{"compound": "the aqueous cleavage of the Si-N bond of Si(NH2)F2-NHSiH3 (a cluster model of silicon nitride) by HF with H3PO4", "system": "3 further explicit waters, etchant at 1 mol/L, its parts already together, associative path", "method": "PBE0-D3(BJ)/SMD//B3LYP-D4", "remark": "this method missed its lab check", "G(INT4, adduct) − G(separated reactants) at 25 °C [kJ mol⁻¹]": -24.1, "Gibbs energy of the fifth transition state relative to the separated reactants (Si-O forms, 25 °C) [kJ/mol]": -11.9, "ΔG of the fifth intermediate (adduct) vs. separated reactants at 25 °C [kJ mol⁻¹]": -76.3, "Gibbs energy of the sixth transition state relative to the separated reactants (Si-N breaks and H transfer, 25 °C) [kJ/mol]": -32.1, "product-complex free energy at 25 °C, referenced to the free reactants [kJ mol⁻¹]": -85.2}